Calculated properties

[HSE06 ΔSCF] a-HfO2 on a-InGa3Zn2O8, O atom (bonded to 2 Hf at 1.96 to 2.14 Å, 1 Ga at 2.30 Å and 1 In at 2.44 Å; 0.3 Å into the amorphous InGa3Zn2O8 from the interface) in a stack (remark: atoms' shifts narrowly missed their lab check; one small model of the interface): core-level O 1s binding-energy shift (relative to the mean line inside the amorphous InGa3Zn2O8) = -0.98 eV
[r2SCAN meta-GGA] F-doped SnO2 (P42/mnm, 2.08% of O sites substituted, 1.1×10²¹ cm⁻³), periodically doped with neutral impurities, r2SCAN cell parameters from before doping, excluding SOC (remark: the same calculation in HSE06 missed its lab check): Fermi level above the valence band edge = 3.004 eV, rise of the absorption edge = 1.410 eV, optical effective mass of the electrons = 0.411 m_e, unscreened plasma energy = 1.96 eV
[DD-PBE0] oxygen interstitial (O_i) in low-density amorphous InGaZnO4, density 5.53 g/cc, at a site where it rests at charge 0 as a peroxide ion, with O bonded to Zn at 1.89 Å, In at 2.10 Å, and O bonded to Ga at 1.88 Å, Zn at 2.13 Å (remark: a learned potential made the glass; not checked against measurements, and a related check on crystals missed; a single hole may be bound too weakly; one site in one model; includes a lasting rearrangement of the glass): transition level below conduction band (0/-1) = 0.96 eV, transition level below conduction band (-1/-2) = 1.70 eV, transition level above valence band (0/-1) = 2.55 eV, transition level above valence band (-1/-2) = 1.82 eV
[r2SCAN+rVV10] BPSG (Si28B6P4O75 model, Si:B:P = 14:3:2), reaction P=O + NH3 → P(NH2)-OH of one molecule with one P=O bond, at one 1.45 Å bond picked for a low transition state, with the attacked P bonded to O at 1.45, O at 1.56, O at 1.57 and O at 1.58 Å, and the double bond's O to P at 1.45 Å, the 1st of 2 such, before the molecule comes (remark: the glass is a bond-switching model): Bader charge of the attacked P = 3.77 e, Bader charge of the double bond's O = -1.46 e
[binary-encounter-Bethe (BEB) theory on Hartree-Fock orbitals with an ωB97M-V threshold] gaseous RuCl, name: ruthenium monochloride (remark: not checked against measurements; its ionization threshold is unsure; Hartree-Fock's electronic state may differ from DFT's): electron-impact ionization rate coefficient (Maxwellian electrons, kT = 2 eV) = 5.2e-16 m³/s, electron-impact ionization rate coefficient (Maxwellian electrons, kT = 3 eV) = 3.5e-15 m³/s, electron-impact ionization rate coefficient (Maxwellian electrons, kT = 5 eV) = 1.9e-14 m³/s, electron-impact ionization rate coefficient (Maxwellian electrons, kT = 10 eV) = 8.1e-14 m³/s
[rev-vdW-DF2] CH3CH2CHC/Rh(211) adsorption system: net Bader charge on the adsorbate = -0.34 e, work function change on adsorption (one adsorbate per 1.07 nm²) = -0.38 eV, highest harmonic wavenumber of the adsorbate = 3010 cm-1
[r2SCAN meta-GGA] amorphous In-Ga-Zn-O (In:Ga:Zn = 2:3:1), Ga atom (bonded to 4 O; 2.76 Å from the defect) at interstitial H (charge -1; as H on metal; nearest metals Ga at 1.8 Å, In at 2.0 Å, Ga at 2.8 Å, Ga at 3.0 Å and Ga at 3.2 Å) (remark: not checked against measurements; a learned potential made the glass; usually not the lowest form at this charge; without the cell's charged background, about 0.2 eV higher per unit of positive charge; with the core hole its sign may differ): initial-state Ga 1s binding-energy shift (relative to its element's mean in the defect-free film) = -0.10 eV, initial-state Ga 1s binding-energy shift (relative to the same atom without the defect) = 0.04 eV
[ωB97X-D3(BJ)] gaseous H2S⁺, doublet, cation of: hydrogen sulfide: S-H distance (center to ligand) = 1.359 Å, H-S-H angle = 93 degrees